Simulation summary

LDA gives CoPtPd2Si4 (Pm, monoclinic) an electronic density of states near the Fermi level (within about 0.2 eV) of 0.268 states/eV per atom. r²SCAN gives InGa3PBi3 (Pmm2) an electronic density of states near the Fermi level (within about 0.2 eV) of 0.094 states/eV per atom. r²SCAN predicts that W6InSn (Pm-3, cubic) has an electronic density of states near the Fermi level (within about 0.2 eV) of 0.512 states/eV per atom. HSE gives TaWSi3C5 (P3m1) an electronic density of states near the Fermi level (within about 0.2 eV) of 0.140 states/eV per atom. HSE06+D3(BJ) gives NbSn2Se2S4 (C2/m, monoclinic) (-0.75% biaxial strain in the (001) plane) an electronic density of states near the Fermi level (within about 0.2 eV) of 0.153 states/eV per atom, a strain energy of 0.842 meV/atom and an average of the two in-plane principal stresses (tension taken as positive) of -0.882 GPa. mBEEF gives InYZn (P-62m, hexagonal) an electronic density of states near the Fermi level (within about 0.2 eV) of 0.403 states/eV per atom. r²SCAN gives Ta3CaN (Cmcm, orthorhombic) an electronic density of states near the Fermi level (within about 0.2 eV) of 0.527 states/eV per atom. HSE gives VNi4S4 (I-42m) (on the lattice of HfNi4S4) an electronic density of states near the Fermi level (within about 0.2 eV) of 0.606 states/eV per atom. HSE gives Mg4Rh2IrAu (R-3m) an electronic density of states near the Fermi level (within about 0.2 eV) of 0.295 states/eV per atom. LDA gives Ir8Ni (I4/mmm) an electronic density of states near the Fermi level (within about 0.2 eV) of 1.089 states/eV per atom. M06-SX gives Pt2Si3 (P63/mmc, hexagonal) (at 4 GPa) an electronic density of states near the Fermi level (within about 0.2 eV) of 0.188 states/eV per atom. LDA gives Co3NiGe4 (C2/m, monoclinic) an electronic density of states near the Fermi level (within about 0.2 eV) of 0.534 states/eV per atom. r²SCAN predicts that Ru2AgCu4 (R3m, rhombohedral) (+0.75% biaxial strain in the (0001) plane) has an electronic density of states near the Fermi level (within about 0.2 eV) of 0.810 states/eV per atom, a strain energy of 1.691 meV/atom and an average of the two in-plane principal stresses (tension taken as positive) of 2.871 GPa. HISS predicts that Ta5WCr4 (P4/mmm, tetragonal) has an electronic density of states near the Fermi level (within about 0.2 eV) of 0.676 states/eV per atom. GGA-PBEsol gives PdPtB (P2/m) (+2.25% biaxial strain in the (001) plane, other dimensions held) an electronic density of states near the Fermi level (within about 0.2 eV) of 0.296 states/eV per atom, a strain energy of 17.56 meV/atom and an average of the two in-plane principal stresses (tension taken as positive) of 9.230 GPa. rSCAN gives TiZr2N (Immm) an electronic density of states near the Fermi level (within about 0.2 eV) of 0.667 states/eV per atom and a mean carrier speed at the Fermi energy of 3.107 10⁵ m/s. GGA-PBEsol gives Al2GeO2 (I4/mmm) (on the lattice of Sc2GeO2) an electronic density of states near the Fermi level (within about 0.2 eV) of 0.313 states/eV per atom. r²SCAN predicts that Sc2Ru3Co (R-3m, rhombohedral) (+2% uniaxial strain along [0001]) has an electronic density of states near the Fermi level (within about 0.2 eV) of 0.694 states/eV per atom, a DOS spin polarization near E_F of -25.48 %, a largest on-site spin moment of 1.474 μ_B, an orbital magnetic moment of the most magnetic element of 0.086 μ_B, a strain energy of 4.415 meV/atom and an applied uniaxial stress (σ > 0 for tension) of 4.565 GPa. r²SCAN gives CaPdAl2Ge (I4mm, tetragonal) an electronic density of states near the Fermi level (within about 0.2 eV) of 0.228 states/eV per atom. GGA-PBEsol gives Ta2W3 (R-3m) (-1.5% uniaxial strain along [0001]) an electronic density of states near the Fermi level (within about 0.2 eV) of 0.501 states/eV per atom, a strain energy of 3.797 meV/atom and an applied uniaxial stress (σ > 0 for tension) of -4.660 GPa. WC gives W3Pt2 (P63/mmc, hexagonal) an electronic density of states near the Fermi level (within about 0.2 eV) of 1.183 states/eV per atom. HSE gives Ti3Rh2Cu2Al (Pmm2, orthorhombic) (+2.4% biaxial strain in the (001) plane) an electronic density of states near the Fermi level (within about 0.2 eV) of 0.487 states/eV per atom. AM05 gives TaNbCN (R-3m, rhombohedral) an electronic density of states near the Fermi level (within about 0.2 eV) of 0.275 states/eV per atom. GGA-PBEsol predicts that Ni8Al (I4/mmm, tetragonal) (on the lattice of Cr8Al) has an electronic density of states near the Fermi level (within about 0.2 eV) of 1.633 states/eV per atom, a DOS spin polarization near E_F of -31.91 % and a largest on-site spin moment of 0.282 μ_B. BEEF-vdW gives Pt2Se3 (R-3m) (-3% biaxial strain in the (0001) plane, other dimensions held) an electronic density of states near the Fermi level (within about 0.2 eV) of 0.271 states/eV per atom, a strain energy of 24.12 meV/atom and an average of the two in-plane principal stresses (tension taken as positive) of -6.127 GPa. v2-sregTM gives Ti4SnSiC2 (P-6m2, hexagonal) an electronic density of states near the Fermi level (within about 0.2 eV) of 0.408 states/eV per atom. r²SCAN gives UPtIn (P-62m, hexagonal) (+4.5% biaxial strain in the (10-10) plane, other dimensions held) an electronic density of states near the Fermi level (within about 0.2 eV) of 1.030 states/eV per atom, a DOS spin polarization near E_F of 45.56 % and a largest on-site spin moment of 2.516 μ_B. GGA-PBEsol gives Y2WMoSn2C (Cm, monoclinic) an electronic density of states near the Fermi level (within about 0.2 eV) of 0.364 states/eV per atom. GFN1-xTB (tight binding) gives SnGe7C2 (I-4m2) an electronic density of states near the Fermi level (within about 0.2 eV) of 0.216 states/eV per atom. r2SCAN+SOC gives Ba2ZnCd (Imm2, orthorhombic) (remark: doubtful) an electronic density of states near the Fermi level (within about 0.2 eV) of 0.910 states/eV per atom. optB88-vdW gives PdNi3Si2 (P-6m2) (on the lattice of CoNi3Si2) an electronic density of states near the Fermi level (within about 0.2 eV) of 0.509 states/eV per atom. MGGAC predicts that TiW2Mn (P4/nmm) (+2.4% biaxial strain in the (001) plane) has an electronic density of states near the Fermi level (within about 0.2 eV) of 0.519 states/eV per atom.